an adatom of S on free-standing monolayer 2H-MoSe2 by HSE06 hybrid DFT (remark: such sites, shapes and spins missed their lab check) -> Δz of S above the outermost atomic plane (q = -1) 2.08 angstrom, net Bader charge of S in the -1 charge state -0.46 e